With PBEsol, we obtain for K2CaIBr3 in Cm (+3% uniaxial strain along [010]) a softest optical mode frequency at q = 0 (negative if unstable) of 41.57 1/cm, a relative permittivity ε_r (electronic contribution, averaged over directions) of 3.145 and a zero-frequency electronic refractive index (directional average) of 1.773.
Calculations on PbSi7 in Cm with PET-OMat-S (machine-learned potential) yield a softest optical mode frequency at q = 0 (negative if unstable) of 54.30 1/cm.
Calculations on Ga2In3As3Sb2 in Imm2 with r2SCAN yield a softest optical mode frequency at q = 0 (negative if unstable) of 33.78 1/cm.
Calculations on SrPdNiZn in R3m with PBEsol yield a softest optical mode frequency at q = 0 (negative if unstable) of 60.76 1/cm.
Calculations on Ca2MgN2 in C2/m with MACE-MPA-0 (machine-learned potential) yield a softest optical mode frequency at q = 0 (negative if unstable) of 139.4 1/cm.
Calculations on In4AlAs5 in Imm2 with PET-MAD-S 1.6 (machine-learned potential) yield a softest optical mode frequency at q = 0 (negative if unstable) of 46.28 1/cm, a Tr(κ_L)/3 at 300 K of 13.77 W/m-K and an average lattice thermal conductivity of the isotopically pure crystal at 300 K of 13.79 W/m-K.
Calculations on Al4PAs2Sb in I-4 with PBEsol yield a softest optical mode frequency at q = 0 (negative if unstable) of 87.84 1/cm.
Calculations on WMo8 in I4/mmm (+3.6% biaxial strain in the (100) plane) with PET-MAD-S 1.6 (machine-learned potential) yield a softest optical mode frequency at q = 0 (negative if unstable) of 94.02 1/cm.
With PBEsol, we obtain for In2Ga2Al3P7 in R3m a softest optical mode frequency at q = 0 (negative if unstable) of 38.88 1/cm.
Calculations on MgZrN2 in Pnma with r2SCAN yield a softest optical mode frequency at q = 0 (negative if unstable) of 102.0 1/cm, a Tr(κ_L)/3 at 300 K of 23.67 W/m-K and an average lattice thermal conductivity of the isotopically pure crystal at 300 K of 24.45 W/m-K.
With PBEsol+D3(BJ), we obtain for boron(III) chloride in P63/m (at 1 GPa) a softest optical mode frequency at q = 0 (negative if unstable) of 54.34 1/cm.
With HSE06, we obtain for TiMo2Cr in P4/mmm a softest optical mode frequency at q = 0 (negative if unstable) of 161.8 1/cm.